Task: estimate the the Bethe-Salpeter equation (on r²SCAN's bands) result for Li$_2$SeCl$_6$ [P$\bar{3}$1m].
Answer: Bethe-Salpeter binding energy E$_b$ of the first singlet exciton 0.922 eV, energy of the first bright exciton relative to the lowest singlet exciton 0.000 meV and energy of the lowest singlet exciton relative to the lowest triplet 1063.3 meV

Q: What does the Bethe-Salpeter equation (on r²SCAN's bands) give for lithium azide [C2/m] (gap: G0W0)?
A: The Bethe-Salpeter binding energy E$_b$ of the first singlet exciton is 3.110 eV, the energy of the first bright exciton relative to the lowest singlet exciton is 2208 meV, the energy of the first non-dark singlet exciton relative to the lowest singlet is 450 meV, the total oscillator strength of the lowest bright exciton is 0.54 per nm³, the oscillator strength of the first bright exciton along its strongest polarization direction is 1.6 per nm³ and the energy of the lowest singlet exciton relative to the lowest triplet is 994.0 meV.

Task: estimate the the Bethe-Salpeter equation (on r²SCAN's bands) result for ZrCu$_2$Cl$_6$ [C2/m].
Answer: Bethe-Salpeter binding energy E$_b$ of the first singlet exciton 1.255 eV, energy of the first bright exciton relative to the lowest singlet exciton 338 meV, total oscillator strength of the lowest bright exciton 0.37 per nm³, oscillator strength of the first bright exciton along its strongest polarization direction 1.1 per nm³ and energy of the lowest singlet exciton relative to the lowest triplet 39.4 meV

Q: What does the Bethe-Salpeter equation (on r²SCAN's bands) give for bismuth tribromide [R$\bar{3}$]?
A: The Bethe-Salpeter binding energy E$_b$ of the first singlet exciton is 0.453 eV and the energy of the lowest singlet exciton relative to the lowest triplet is 299.2 meV.

Task: estimate the the Bethe-Salpeter equation (on r²SCAN's bands) result for Na$_2$B$_2$F$_4$H$_4$ [P1] (gap: G0W0).
Answer: Bethe-Salpeter binding energy E$_b$ of the first singlet exciton 1.738 eV, energy of the first bright exciton relative to the lowest singlet exciton 0.000 meV, energy of the first non-dark singlet exciton relative to the lowest singlet 0.000 meV, total oscillator strength of the lowest bright exciton 4.32 per nm³, oscillator strength of the first bright exciton along its strongest polarization direction 12.9 per nm³ and energy of the lowest singlet exciton relative to the lowest triplet 402.9 meV

Q: What does the Bethe-Salpeter equation (on r²SCAN's bands) give for stannous bromide [Pnma]?
A: The Bethe-Salpeter binding energy E$_b$ of the first singlet exciton is 0.289 eV, the energy of the first non-dark singlet exciton relative to the lowest singlet is 0.000 meV and the energy of the lowest singlet exciton relative to the lowest triplet is 143.0 meV.

Task: estimate the the Bethe-Salpeter equation (on r²SCAN's bands) result for YBS$_3$ [R32].
Answer: Bethe-Salpeter binding energy E$_b$ of the first singlet exciton 0.608 eV, splitting between the lowest singlet exciton and the first bright exciton 129 meV, total oscillator strength of the lowest bright exciton 0.89 per nm³, oscillator strength of the first bright exciton along its strongest polarization direction 1.3 per nm³ and energy of the lowest singlet exciton relative to the lowest triplet 164.3 meV

Task: estimate the the Bethe-Salpeter equation (on r²SCAN's bands) result for rock-salt TlBr [Fm-3m].
Answer: Bethe-Salpeter binding energy E$_b$ of the first singlet exciton 0.164 eV and energy of the first bright exciton relative to the lowest singlet exciton 0.000 meV
Measurements on TlBr (CsCl structure, Pm-3m) find an exciton binding energy of 11.1 meV (4.2 K, direct X6+ x X6- exciton, 1s, transverse-valley state (peak 1A)).

Task: estimate the the Bethe-Salpeter equation (on r²SCAN's bands) result for Cs$_2$NH$_2$F [Cm].
Answer: Bethe-Salpeter binding energy E$_b$ of the first singlet exciton 1.263 eV, energy of the first bright exciton relative to the lowest singlet exciton 0.000 meV, total oscillator strength of the lowest bright exciton 0.30 per nm³, oscillator strength of the first bright exciton along its strongest polarization direction 0.9 per nm³ and energy of the lowest singlet exciton relative to the lowest triplet 379.5 meV

Task: estimate the the Bethe-Salpeter equation (on r²SCAN's bands) result for SiBrCl [P2$_1$/m].
Answer: Bethe-Salpeter binding energy E$_b$ of the first singlet exciton 1.015 eV, energy of the first bright exciton relative to the lowest singlet exciton 0.000 meV, total oscillator strength of the lowest bright exciton 1.19 per nm³, oscillator strength of the first bright exciton along its strongest polarization direction 3.6 per nm³ and energy of the lowest singlet exciton relative to the lowest triplet 196.1 meV

Q: What does the Bethe-Salpeter equation (on r²SCAN's bands) give for K$_4$OBr$_2$ [C2/m]?
A: The Bethe-Salpeter binding energy E$_b$ of the first singlet exciton is 0.798 eV, the energy of the first bright exciton relative to the lowest singlet exciton is 0.000 meV, the total oscillator strength of the lowest bright exciton is 0.21 per nm³, the oscillator strength of the first bright exciton along its strongest polarization direction is 0.6 per nm³ and the energy of the lowest singlet exciton relative to the lowest triplet is 62.8 meV.

Q: What does the Bethe-Salpeter equation (on r²SCAN's bands) give for TaScMg$_2$O$_6$ [R3] (gap: HSE06)?
A: The Bethe-Salpeter binding energy E$_b$ of the first singlet exciton is 1.228 eV, the energy of the first bright exciton relative to the lowest singlet exciton is 0.000 meV, the total oscillator strength of the lowest bright exciton is 0.36 per nm³, the oscillator strength of the first bright exciton along its strongest polarization direction is 1.1 per nm³ and the energy of the lowest singlet exciton relative to the lowest triplet is 223.5 meV.

Task: estimate the the Bethe-Salpeter equation (on r²SCAN's bands) result for β-lithium orthovanadate (gap: G0W0).
Answer: Bethe-Salpeter binding energy E$_b$ of the first singlet exciton 2.808 eV, energy of the first bright exciton relative to the lowest singlet exciton 328 meV, energy of the first non-dark singlet exciton relative to the lowest singlet 318 meV, total oscillator strength of the lowest bright exciton 0.23 per nm³, oscillator strength of the first bright exciton along its strongest polarization direction 0.7 per nm³ and energy of the lowest singlet exciton relative to the lowest triplet 367.0 meV

Q: What does the Bethe-Salpeter equation (on r²SCAN's bands) give for MgK$_2$H$_4$ [I4/mmm]?
A: The Bethe-Salpeter binding energy E$_b$ of the first singlet exciton is 0.848 eV and the energy of the lowest singlet exciton relative to the lowest triplet is 365.9 meV.

Task: estimate the the Bethe-Salpeter equation (on r²SCAN's bands) result for perovskite CsCaH3 [Pm-3m].
Answer: Bethe-Salpeter binding energy E$_b$ of the first singlet exciton 0.605 eV, energy of the first bright exciton relative to the lowest singlet exciton 37 meV, energy of the first non-dark singlet exciton relative to the lowest singlet 37 meV, total oscillator strength of the lowest bright exciton 7.33 per nm³, oscillator strength of the first bright exciton along its strongest polarization direction 7.3 per nm³ and energy of the lowest singlet exciton relative to the lowest triplet 334.8 meV

Task: estimate the the Bethe-Salpeter equation (on r²SCAN's bands) result for S3O8 [Cm] (gap: G0W0).
Answer: Bethe-Salpeter binding energy E$_b$ of the first singlet exciton 3.363 eV, energy of the first bright exciton relative to the lowest singlet exciton 0.000 meV, energy of the first non-dark singlet exciton relative to the lowest singlet 0.000 meV, total oscillator strength of the lowest bright exciton 0.38 per nm³, oscillator strength of the first bright exciton along its strongest polarization direction 1.1 per nm³ and energy of the lowest singlet exciton relative to the lowest triplet 1052.7 meV

Q: What does the Bethe-Salpeter equation (on r²SCAN's bands) give for Li3NbO4 [Pmn21] (gap: G0W0)?
A: The Bethe-Salpeter binding energy E$_b$ of the first singlet exciton is 2.471 eV, the energy of the first bright exciton relative to the lowest singlet exciton is 156 meV, the energy of the first non-dark singlet exciton relative to the lowest singlet is 40 meV, the total oscillator strength of the lowest bright exciton is 0.17 per nm³, the oscillator strength of the first bright exciton along its strongest polarization direction is 0.5 per nm³ and the energy of the lowest singlet exciton relative to the lowest triplet is 442.9 meV.

Q: What does the Bethe-Salpeter equation (on r²SCAN's bands) give for antimony tribromide [P6$_3$/mmc]?
A: The Bethe-Salpeter binding energy E$_b$ of the first singlet exciton is 0.710 eV, the energy of the first bright exciton relative to the lowest singlet exciton is 387 meV, the total oscillator strength of the lowest bright exciton is 1.91 per nm³, the oscillator strength of the first bright exciton along its strongest polarization direction is 5.7 per nm³ and the energy of the lowest singlet exciton relative to the lowest triplet is 641.7 meV.

Q: What does the Bethe-Salpeter equation (on r²SCAN's bands) give for lithium chromate [Cmcm]?
A: The Bethe-Salpeter binding energy E$_b$ of the first singlet exciton is 2.318 eV, the energy of the first bright exciton relative to the lowest singlet exciton is 526 meV, the total oscillator strength of the lowest bright exciton is 0.26 per nm³, the oscillator strength of the first bright exciton along its strongest polarization direction is 0.8 per nm³ and the energy of the lowest singlet exciton relative to the lowest triplet is 329.2 meV.

Task: estimate the the Bethe-Salpeter equation (on r²SCAN's bands) result for sodium ditungstate [Cmc2$_1$] (gap: G0W0).
Answer: Bethe-Salpeter binding energy E$_b$ of the first singlet exciton 0.733 eV, energy of the first bright exciton relative to the lowest singlet exciton 628 meV, energy of the first non-dark singlet exciton relative to the lowest singlet 144 meV, total oscillator strength of the lowest bright exciton 0.49 per nm³, oscillator strength of the first bright exciton along its strongest polarization direction 1.5 per nm³ and energy of the lowest singlet exciton relative to the lowest triplet 44.9 meV

Q: What does the Bethe-Salpeter equation (on r²SCAN's bands) give for K2PdH4 [I4/mmm]?
A: The Bethe-Salpeter binding energy E$_b$ of the first singlet exciton is 1.647 eV, the energy of the first bright exciton relative to the lowest singlet exciton is 467 meV, the energy of the first non-dark singlet exciton relative to the lowest singlet is 467 meV, the total oscillator strength of the lowest bright exciton is 1.86 per nm³, the oscillator strength of the first bright exciton along its strongest polarization direction is 5.6 per nm³ and the energy of the lowest singlet exciton relative to the lowest triplet is 427.6 meV.

Q: What does the Bethe-Salpeter equation (on r²SCAN's bands) give for CsCl3 [R-3m]?
A: The Bethe-Salpeter binding energy E$_b$ of the first singlet exciton is 2.547 eV, the energy of the first bright exciton relative to the lowest singlet exciton is 1729 meV, the energy of the first non-dark singlet exciton relative to the lowest singlet is 1684 meV and the energy of the lowest singlet exciton relative to the lowest triplet is 632.0 meV.

Task: estimate the the Bethe-Salpeter equation (on r²SCAN's bands) result for phosphorus triiodide [P6$_3$cm] (gap: HSE06).
Answer: Bethe-Salpeter binding energy E$_b$ of the first singlet exciton 0.526 eV, energy of the first bright exciton relative to the lowest singlet exciton 373 meV, total oscillator strength of the lowest bright exciton 1.31 per nm³, oscillator strength of the first bright exciton along its strongest polarization direction 3.9 per nm³ and energy of the lowest singlet exciton relative to the lowest triplet 311.9 meV

Task: estimate the the Bethe-Salpeter equation (on r²SCAN's bands) result for demicheleite-(Br) (bismuth sulfide bromide) [Pnma].
Answer: Bethe-Salpeter binding energy E$_b$ of the first singlet exciton 0.176 eV, energy of the first bright exciton relative to the lowest singlet exciton 60 meV, energy of the first non-dark singlet exciton relative to the lowest singlet 47 meV, total oscillator strength of the lowest bright exciton 0.24 per nm³, oscillator strength of the first bright exciton along its strongest polarization direction 0.7 per nm³ and energy of the lowest singlet exciton relative to the lowest triplet 64.3 meV

Q: What does the Bethe-Salpeter equation (on r²SCAN's bands) give for LiSbSi2O6 [C2/c]?
A: The Bethe-Salpeter binding energy E$_b$ of the first singlet exciton is 1.263 eV, the energy of the first bright exciton relative to the lowest singlet exciton is 0.000 meV, the energy of the first non-dark singlet exciton relative to the lowest singlet is 0.000 meV, the total oscillator strength of the lowest bright exciton is 1.33 per nm³, the oscillator strength of the first bright exciton along its strongest polarization direction is 4.0 per nm³ and the energy of the lowest singlet exciton relative to the lowest triplet is 1187.6 meV.

Task: estimate the the Bethe-Salpeter equation (on r²SCAN's bands) result for NiP$_2$S$_6$ [P2].
Answer: Bethe-Salpeter binding energy E$_b$ of the first singlet exciton 0.624 eV and energy of the lowest singlet exciton relative to the lowest triplet 656.8 meV

Task: estimate the the Bethe-Salpeter equation (on r²SCAN's bands) result for SnHg$_2$Cl$_6$ [C2/m].
Answer: Bethe-Salpeter binding energy E$_b$ of the first singlet exciton 0.449 eV, energy of the first bright exciton relative to the lowest singlet exciton 0.000 meV, energy of the first non-dark singlet exciton relative to the lowest singlet 0.000 meV, total oscillator strength of the lowest bright exciton 3.88 per nm³, oscillator strength of the first bright exciton along its strongest polarization direction 11.6 per nm³ and energy of the lowest singlet exciton relative to the lowest triplet 432.6 meV

Q: What does the Bethe-Salpeter equation (on r²SCAN's bands) give for trisulfur dibromide [P2/c]?
A: The Bethe-Salpeter binding energy E$_b$ of the first singlet exciton is 0.276 eV.

Task: estimate the the Bethe-Salpeter equation (on r²SCAN's bands) result for NiAs-type barium monoxide [P6$_3$/mmc].
Answer: Bethe-Salpeter binding energy E$_b$ of the first singlet exciton 0.371 eV, energy of the first bright exciton relative to the lowest singlet exciton 25 meV, energy of the first non-dark singlet exciton relative to the lowest singlet 25 meV, total oscillator strength of the lowest bright exciton 0.67 per nm³, oscillator strength of the first bright exciton along its strongest polarization direction 2.0 per nm³ and energy of the lowest singlet exciton relative to the lowest triplet 17.5 meV
When BaO (Fm-3m) is measured, the exciton binding energy is 56 meV.

Q: What does the Bethe-Salpeter equation (on r²SCAN's bands) give for Na$_6$HSe$_2$Cl [Fm$\bar{3}$m]?
A: The Bethe-Salpeter binding energy E$_b$ of the first singlet exciton is 0.847 eV, the energy of the first bright exciton relative to the lowest singlet exciton is 0.000 meV, the energy of the first non-dark singlet exciton relative to the lowest singlet is 0.000 meV, the total oscillator strength of the lowest bright exciton is 11.20 per nm³, the oscillator strength of the first bright exciton along its strongest polarization direction is 11.2 per nm³ and the energy of the lowest singlet exciton relative to the lowest triplet is 249.9 meV.

Task: estimate the the Bethe-Salpeter equation (on r²SCAN's bands) result for calcium nitride chloride [R$\bar{3}$m].
Answer: Bethe-Salpeter binding energy E$_b$ of the first singlet exciton 0.608 eV, energy of the first bright exciton relative to the lowest singlet exciton 53 meV, total oscillator strength of the lowest bright exciton 1.37 per nm³ and oscillator strength of the first bright exciton along its strongest polarization direction 2.1 per nm³

Task: estimate the the Bethe-Salpeter equation (on r²SCAN's bands) result for YSiB$_3$O$_8$ [P2$_1$/c] (gap: HSE06).
Answer: Bethe-Salpeter binding energy E$_b$ of the first singlet exciton 1.477 eV, energy of the first non-dark singlet exciton relative to the lowest singlet 0.000 meV and energy of the lowest singlet exciton relative to the lowest triplet 37.6 meV